Calculated properties

We ran HSE06 on r2SCAN geometries on a Zn atom (bonded to 4 O; 2.31 Å from the defect) at interstitial H (charge -1; as a hydroxyl; nearest metals Zn at 2.3 Å, Zn at 2.4 Å, In at 2.7 Å, Zn at 2.7 Å and Zn at 2.8 Å) in amorphous In-Zn oxide (In:Zn = 1:3) (remark: such values missed their lab check; a learned potential made the glass; it may ionize in a larger cell; metals trap two of the electrons, and in HSE06 such forms are almost never as stable as charge +1) and found that its C_Q (e²qQ/h) of ⁶⁷Zn is -15.2 MHz.
We ran DFT-r2SCAN on nickel at the carbon position (Ni_C) in 3C-SiC (remark: this charge state isn't settled) and found that its nearest-neighbour distance dNN of Ni (neighbour: Si), charge +2 is 2.12 Å, its magnitude of the Ni displacement from its lattice site for defect charge +2 is 1.38 Å, its nearest-neighbour distance dNN of Ni (neighbour: C), charge +1 is 2.08 Å, its magnitude of the Ni displacement from its lattice site for defect charge +1 is 1.53 Å, its nearest-neighbour distance dNN of Ni (neighbour: Si), charge 0 is 2.05 Å and its magnitude of the Ni displacement from its lattice site for defect charge 0 is 0.30 Å.